Computed values

When the reaction Cu(hfac)(vtms)(g) + 11/2 H2O2(g) → Cu(s) + vtms(g) + 5 CO2(g) + 3 H2O(g) + 6 HF(g) (hfac: hexafluoroacetylacetonate, vtms: vinyltrimethylsilane, SiC5H12) is calculated with rev-vdW-DF2 (remark: this method missed its lab check, putting depositions too far uphill), the ΔEel for the reaction is -18.79 eV, the thermodynamic driving force as ΔG of reaction at 200 °C, each gas at 1 bar is -24.97 eV, the thermodynamic driving force as ΔG of reaction at 300 °C, each gas at 1 bar is -26.18 eV and the thermodynamic driving force as ΔG of reaction at 400 °C, each gas at 1 bar is -27.37 eV. We ran optB88-vdW//rev-vdW-DF2 on the 1:2:20 reaction of gaseous Ti(C6H6)2, SiHCl3 and H2 yielding one formula unit of solid TiSi2 plus 12 CH4(g) and 6 HCl(g) (remark: this method missed its lab check, putting depositions too far uphill) and found that its ΔEel for the reaction is -9.21 eV, its thermodynamic driving force as ΔG of reaction at 200 °C, each gas at 1 bar is -4.48 eV, its thermodynamic driving force as ΔG of reaction at 300 °C, each gas at 1 bar is -4.07 eV and its thermodynamic driving force as ΔG of reaction at 400 °C, each gas at 1 bar is -3.59 eV.